With DFT-HSE06, we obtain for Al5Co2Ru3 (space group P2/m) a calculated bandgap energy of 0.0 eV.